Crystal, Symmetry, System, Theory, Remark, Result
4H-carborundum, -, "complex formed by antisite Si on the C sublattice and H at an interstitial site, on the hexagonal site of C, net spin 0 μB at charge +1 and 1 μB at charge 0, in a metastable form at charge +1", HSE06, "one charge is never the lowest (negative U); one vibration describes it poorly; from an extrapolated curve; such barriers missed their lab check, and real ones can be far lower", "classical barrier to electron trapping by the defect in charge state +1, from configuration-coordinate curves 0.05 eV; electron capture barrier from Marcus theory (initial charge state +1) 0.00 eV; activation barrier for capture of a hole at charge 0, Marcus model 0.14 eV"
[Ce(C2O4)(H2O)7]⁺(aq) + C2O4²⁻(aq) ⇌ [Ce(C2O4)2(H2O)4]⁻(aq) + 3 H2O, -, "ligand, in any protonation state: oxalate", r2SCAN-D4/SMD//B3LYP-D4 with no outer waters, "the same calculation in ωB97M-V/SMD missed its lab check; the method's mean absolute error on like measurements is 10.1 log units; Ce's f orbital was held fixed, which can move it by several kJ/mol", lg K for complex formation at 25 °C 10.1
H interstitial defect in a low-density amorphous InGaZnO4 network (4.75 g cm⁻³), -, -, r2SCAN, "a learned potential made the glass; the activation energy is too high, to judge by measurements", "standard deviation over samples of the long-range migration barrier from the deepest site, charge +1 0.22 eV"
hydroxylated m-HfO2(001) surface at a bridging OH coverage of 7.6 nm⁻², -, "band of the symmetric Mo-O stretch of O bonded to two Hf and Mo (one mode per cell) at the reacting site after the step O-H* + O-MoO2Cl* → (O)2MoO2* + HCl (earlier: MoO2Cl2 binds at O-H and loses Cl as HCl), 1.1 nm² cell", r2SCAN+rVV10, such values missed their lab check in r2SCAN+rVV10; the product may have lower forms, harmonic vibrational frequency 701 cm^-1
a shorted capacitor of polar (Pca21) ZrO2 (001) between Nb(110) electrodes, -, "8 cation planes thick, bcc Nb strained to fit the film, abrupt single-domain model, polarization counted from cubic fluorite", r2SCAN+rVV10, this method missed its lab check; includes any change in the interface's bonding, Φn(P away from electrode) − Φn(P toward electrode) 0.23 eV; λ_eff 0.020 Å
amorphous Al2O3 capped with amorphous ZrO2, -, O atom (bonded to 4 Zr at 2.04 to 2.30 Å; 2.4 Å from the defect's centre; 6.0 Å into the amorphous ZrO2 from the other interface) at an O vacancy (charge +1; spin moment 1 μB; 5.7 Å into the amorphous ZrO2 from the interface) in a stack, HSE06 ΔSCF, atoms' shifts narrowly missed their lab check; one small model of the interface; the mean of any spin-split line, O 1s core-level shift (CLS) referenced to the same atom in the defect-free cell 0.45 eV
hafnium diboride (HfB2), "P6/mmm, #191", "vacancy-assisted Zn migration, on Hf's site, paired with a vacancy of Hf, rich limits set by the pure elements or spontaneous vacancies, ignoring other compounds", PBEsol on r2SCAN geometries, the same calculation in r2SCAN missed its lab check; may not be converged with the cell's size; an upper bound; diffusion in real samples may be far faster, Hf-rich activation energy for diffusion via equilibrium vacancies 10.33 eV; B-rich activation energy for diffusion via equilibrium vacancies 7.09 eV
rutile germanium(IV) oxide, "P42/mnm, #136", "vacancy-assisted diffusion of substitutional W on Ge sites, path: the lowest for long-range travel along one line, charge -2", PBEsol, not checked against measurements, "Em 4.32 eV; activation volume for migration (positive when the barrier increases with pressure) 7.7 Å3; slope of migration energy vs. tensile biaxial strain in the (001) plane -125 meV/%; dE_m/dε (uniaxial stress ∥ [100], tensile ε > 0) -31 meV/%"